Calculated properties

[PBEsol ΔSCF on r²SCAN+rVV10 geometries] HfO2(-111) (monoclinic, fluorinated, F coverage 18.3 nm⁻²), surface Hf atom (bonded to 3 O and 4 F, and to C of the adsorbate; 2.2 Å below the adsorbate-free surface's top heavy atom) beside intact adsorbed AlEt3, adsorption density 0.76 nm⁻² (remark: its lab check passed, but had no case like this; the surface is metastable, as it has a lower form; partly dissociated, with a bond stretched by over 18%; its calibration, in a metal, may not carry over; a bond of the surface opens; less sure, as electrons probably drifted into a level that the hole pulls down; less sure for a transition metal in a compound): BE(Hf 4f7/2) relative to E_vac of the surface prior to adsorption (single-line experimental calibration) = 23.83 eV